rev-vdW-DF2 gives the band of the O-H stretch of OH bonded to Hf (the highest in wavenumber of 3 such; one mode per cell) at the reacting site after the step O-Hf(C5H5)(OH)2* + H2O → O-Hf(OH)3* + CpH (earlier: HfCp(NMe2)3 binds at O-H and loses NMe2 as HNMe2, then H2O replaces the grafted group's NMe2 with OH, releasing HNMe2 (twice)) on hydroxylated (101) face of α-cristobalite SiO₂ with 4.9 OH nm⁻² present as single silanols (cell area 1.6 nm²) (remark: such values missed their lab check in r2SCAN+rVV10; the product may have lower forms) a harmonic vibrational frequency of 3815 cm⁻¹.
PBEsol on HSE06 geometries gives a vacancy on the oxygen sublattice complexed with a magnesium substitutional on zirconium in monoclinic ZrO₂ in P2₁/c (charge state +1, total spin 1/2, O site with CN = 3 (avg. O–Zr 2.09 Å), point group ≈ C1) (remark: this charge is never the stable one) a total magnesium spin population of 0.00 electrons, a total oxygen spin population of 1.03 electrons and a total zirconium spin population of -0.03 electrons.
rev-vdW-DF2//r2SCAN+rVV10 predicts that the reaction HCl(g) → HCl(surface, split or whole) on initially bare hexagonal La2O3(0001), after adsorbing 1.7 HCl per nm² (1.20 nm² cell) (remark: not checked against measurements) has a mean ΔE_rxn from zero up to this coverage of -1.82 eV and an interval-averaged reaction energy (coverage from 0.8/nm² to the current coverage) of -1.93 eV.
vdW-DF2 predicts that NiCp2 adsorbed on TiN(111), with a full layer of NH in the places of the next N (adsorbed as the whole molecule, 1.08 per square nanometre) (remark: not checked against measurements; an idealized termination) has a ΔE_ads (negative means binding) of -0.51 eV.
PBEsol predicts that the band of the antisymmetric N-H stretch of NH2 bonded to Hf (one mode per cell) at the reacting site before the step N-HfCl2(NH2)* + NH3 → N-HfCl(NH2)2* + HCl (earlier: HfCl4 binds at N-H and loses Cl as HCl, then NH3 replaces the grafted group's Cl with NH2, releasing HCl) on (0001) surface of β-Si₃N₄ bearing 6.0 NH₂ and 6.0 NH per square nanometer (cell area 1.5 nm²) (remark: not checked against measurements; rough, from few k-points) has an in-plane infrared intensity Ix + Iy per cell of 0.5 km/mol.
HSE06 predicts that an oxygen substitutional on arsenic complexed with a gallium antisite on the arsenic site in zinc-blende GaAs in F4̄3m (charge 0, spin 1/2, about C1 symmetry, nucleus: As with 4 Ga at 2.45 to 2.50 Å, 4.04 Å from the atom with the most spin) has an arsenic-75 quadrupolar coupling constant CQ of 17.2 MHz, an asymmetry parameter of the electric-field-gradient (EFG) tensor of 0.80, a net unpaired spin inside the atomic Voronoi polyhedron of 0.060 electrons, a net s-electron spin within the atom's projector augmented-wave sphere of 0.003 electrons, a PAW-sphere p spin population of the atom of 0.031 electrons and an integrated d spin density inside the atomic PAW sphere of 0.001 electrons.
HSE06 predicts that N on O's site near the interface of amorphous HfO2 on amorphous In3GaZn2O8 (2.6 Å into the amorphous In3GaZn2O8 from interface 1) (remark: one site in one model; the glass itself may hold the carrier; includes a wider rearrangement of the stack; its depth differs with its charge; this method missed its lab check) has a defect level (+5/+4) above EV of a-In₃GaZn₂O₈ of 1.74 eV and a defect level (+4/-1) above EV of a-In₃GaZn₂O₈ of 1.79 eV.
r2SCAN+rVV10 predicts that an isolated Co adatom on Al(111) whose top layer contains Ag at a fraction of 1/4 (remark: a lower site may have been missed; the adatom is metastable, as it's lower once it enters or rearranges the surface; functionals disagree on its spin; the added element's arrangement is assumed) has an energy change when the adatom swaps with a surface atom of -1.366 eV.
r2SCAN+rVV10 predicts that the reaction Se-Se + HCl → Se-Cl + H-Se of one molecule with one Se-Se bond in amorphous GeSe2 (lowest found in a search over such bonds) (remark: barely checked against measurements; a learned potential made the glass; probably about 0.2 eV too low, to judge by coupled cluster on molecules; the attacked bond doesn't fully break) has a relative TS energy ΔETS (w.r.t. the gas-phase reactant and guest-free glass) of 0.97 eV.
RPBE//r2SCAN+rVV10 gives the ligand transfer F* + SiHCl(CH3)2 → Cl* + SiHF(CH3)2, which hands Cl to a top Al atom (originally bonded to 2 O and 2 F) on amorphous Al₂O₃ with 7.2 F/nm² (1.11 nm² surface cell) (remark: not checked against measurements; one patch of a glass that a learned potential made; the surface is metastable, as it has a lower form) an E(most strongly bound state found) − E(separated reactants) of -0.46 eV and a reaction energy from the deepest bound state found to the separated products of 0.42 eV.
r2SCAN-D4//ωB97X-D3(BJ) gives the gas-phase dissociative electron attachment e⁻ + TeCl(OSiMe3) → TeCl⁻ + OSiMe3 (remark: not checked against measurements) a 0 K thermochemical threshold energy of 0.44 eV.
RPBE gives a single Ga atom adsorbed on Ag(111) (remark: the same calculation in r2SCAN+rVV10 missed its lab check on metal adatoms) an adsorption energy referenced to the isolated gas-phase atom (negative if bound) of -1.750 eV.
r2SCAN predicts that a hydrogen interstitial complexed with an aluminum substitutional in cubic diamond (C) (total spin moment of 0 μB in the 0 charge state and 1 μB in the -1 charge state) (remark: the pair isn't bound at some charges; such values missed their lab check) has a Franck–Condon energy EFC in final charge state 0, from the ground-state geometry of initial charge state -1 of 1.63 eV.
r2SCAN predicts that F on O's site in amorphous Ga-Zn oxide (Ga:Zn = 5:1) (charge +1, as a fluoride ion, with F bonded to Ga at 1.85 Å, Ga at 2.04 Å) (remark: a learned potential made the glass) has a highest local vibrational mode frequency of the defect (harmonic, frozen host) of 460 cm⁻¹ and a net Bader charge of that fluorine atom of -0.76 e.
HSE06 on r2SCAN geometries predicts that a Ga atom (bonded to 4 O; 2.53 Å from the defect) at an O vacancy holding two H (charge 0; as two H on metals; the missing O was bonded to 1 Ga and 3 Zn; nearest metals Zn at 1.9 Å, Zn at 2.0 Å, Zn at 2.5 Å, Ga at 3.2 Å and Zn at 3.3 Å) in amorphous In-Ga-Zn-O (In:Ga:Zn = 2:1:3) (remark: such values missed their lab check; a learned potential made the glass; the sign means little, as η is near 1) has a quadrupole interaction constant C_Q of the ⁷¹Ga nucleus of -23.5 MHz.
LAK on r2SCAN geometries predicts that a Zn atom (bonded to 4 O and 1 H; to 5 O without the defect; 2.15 Å from the defect) at an O vacancy holding one H (charge +1; as H on metal; the missing O was bonded to 1 In and 3 Zn; nearest metals Zn at 1.7 Å, Zn at 2.0 Å, Zn at 2.3 Å, In at 2.8 Å and In at 3.1 Å) in amorphous In-Zn mixed oxide with a molar In-to-Zn ratio of 1:2 (remark: such values missed their lab check; a learned potential made the glass; includes a lasting rearrangement of the glass) has a ⁶⁷Zn NQCC (C_Q) of 30.2 MHz.